Calculated properties

Sc5MgOs4 (space group P4/m) / r2SCAN / formation enthalpy: -0.36 eV atom⁻¹
hexagonal Ge2Sb2Te5 (space group P-3m1) / r2SCAN+D4 / formation enthalpy: -0.07 eV atom⁻¹ [measured: formation enthalpy -96.16 kJ/mol, or -0.1107 eV/atom (layered tetradymite-like, 298 K, silver-saturated, extrapolated from 455-505 K, EMF of galvanic cells)]
KBeP3O9 (space group P212121) / r2SCAN+rVV10 / formation enthalpy: -2.52 eV atom⁻¹
Rb8Ge4Sb4O3S13I4 (space group P1) / r2SCAN+rVV10 / formation enthalpy: -0.98 eV atom⁻¹
ZnSn7O8 (space group R3) / r2SCAN+rVV10 / formation enthalpy: -1.31 eV atom⁻¹
Ba3Sr2Co2N4 (space group P21/c) / r2SCAN / formation enthalpy: -0.62 eV atom⁻¹
Mn4Fe3Co8Al (space group Pm-3m) / r2SCAN / formation enthalpy: -0.23 eV atom⁻¹
KSrLaTe7 (space group Cmcm) / rev-vdW-DF2 / formation enthalpy: -0.91 eV atom⁻¹
NaSr2C6S2 (space group R3m) / r2SCAN / formation enthalpy: -0.88 eV atom⁻¹
Ba3AgBi4O12 (space group I4/mmm) / r2SCAN / formation enthalpy: -1.65 eV atom⁻¹
L12 La3In / r2SCAN+rVV10 / formation enthalpy: -0.39 eV atom⁻¹
Be3Si2 (space group P-3) / r2SCAN / formation enthalpy: 0.11 eV atom⁻¹